Computed values

rev-vdW-DF2 run on atomic I adsorbed on Si-terminated tetragonal WSi2(112) precovered with 4.8 Cl per nm², 1.24 nm² cell (remark: the surface itself rearranges; the layer rearranges into a higher form than its reference, and a lower one may exist) finished: shortest bond from adsorbate I to surface Si = 2.49 Å